At the DFT-HSE06 level, the (010) surface of Zr6FeCo5 [Cmmm] (20.0 Å film) (remark: doubtful: it includes the strain energy of another functional's geometry) shows a surface energy of 2.1 J/m2.
At the PET-OMAD-S+D3(BJ) (machine-learned potential) level, the (112̄0) facet of pilsenite (Bi₄Te₃) (11.2 Å film) shows a surface energy of 0.8 J/m2.